Computed values

Ba3Ni3As4 (space group C2/m) was studied in DFT-r2SCAN, where its density equals 6.03 g/cm³, its energy above competing phases equals 83 meV/atom, its cohesive energy equals 3.98 eV/atom and its states at Fermi level equals 0.54 per eV per atom.
Zn3InAlN4 (space group Pc) was studied in DFT-r2SCAN, where its density equals 5.98 g/cm³, its energy above competing phases equals 52 meV/atom and its cohesive energy equals 3.63 eV/atom.
LiFeTe2 (space group P-3m1) was studied in DFT-r2SCAN, where its density equals 5.63 g/cm³, its energy above competing phases equals 111 meV/atom, its cohesive energy equals 3.10 eV/atom and its states at Fermi level equals 0.15 per eV per atom.
TcAu2Tl5 (space group P321) (spin-paired calculation) was studied in DFT-r2SCAN, where its density equals 11.82 g/cm³, its cohesive energy equals 2.90 eV/atom and its states at Fermi level equals 0.541 per eV per atom.
Sc15Ru16N15 (space group P3) (spin-paired calculation) was studied in DFT-r2SCAN, where its density equals 7.31 g/cm³, its cohesive energy equals 6.29 eV/atom and its states at Fermi level equals 0.457 per eV per atom.
LiMo2O4 (space group Cc) was studied in r²SCAN+U, where its density equals 5.24 g/cm³ and its energy above competing phases equals 33 meV/atom.
Within DFT-r2SCAN, ScB2C2 (space group Pbam) is found to have a density of 3.26 g/cm³, an energy above competing phases of 4 meV/atom, a cohesive energy of 6.87 eV/atom and a states at Fermi level of 0.18 per eV per atom. In experiments on ScB2C2 (Pbam), the density is 3.35 g/cm³ (from unit cell).
Within r²SCAN+D4, BiSe2 (space group C2/m) is found to have a density of 6.67 g/cm³ and an energy above competing phases of 37 meV/atom.
Zn5O4 (space group P3m1) was studied in DFT-r2SCAN, where its density equals 5.61 g/cm³, its energy above competing phases equals 87 meV/atom, its cohesive energy equals 3.45 eV/atom and its states at Fermi level equals 0.03 per eV per atom.
Within DFT-r2SCAN, Mg3InN3 (space group P6_3/mmc) is found to have a density of 4.38 g/cm³, an energy above competing phases of 92 meV/atom and a cohesive energy of 3.72 eV/atom.
LaTiVN4 (space group Pna21) was studied in DFT-r2SCAN, where its density equals 4.81 g/cm³ and its cohesive energy equals 6.15 eV/atom.
Within DFT-r2SCAN, Ba3GaTiN4 (space group C2/c) is found to have a density of 5.36 g/cm³, an energy above competing phases of 22 meV/atom and a cohesive energy of 4.70 eV/atom.